- tetragonal Ta₄CoFe₃ in P4/mmm: r²SCAN bulk elastic modulus 216 GPa
- tetragonal Pt₄Mg₃Al in I4/mmm: r²SCAN bulk elastic modulus 153 GPa
- cubic PdAgZnGa in F4̄3m: GGA-PBEsol bulk elastic modulus 137 GPa
- tetragonal SrCuMnGe₂ in I4̄m2: DFT-LDA bulk elastic modulus 83 GPa
- monoclinic Ga₂Al₂NP₃ in Cm: PET-OMat-S (machine-learned potential) bulk elastic modulus 91 GPa
- tetragonal HfTiNbSn in P4mm: PET-OMAD-S (machine-learned potential) bulk elastic modulus 117 GPa
- tetragonal CaRuAs in P4/nmm: HSE06+D3(BJ) bulk elastic modulus 103 GPa
- TaPt6Pb in Amm2: PET-OMat-S (machine-learned potential) bulk elastic modulus 183 GPa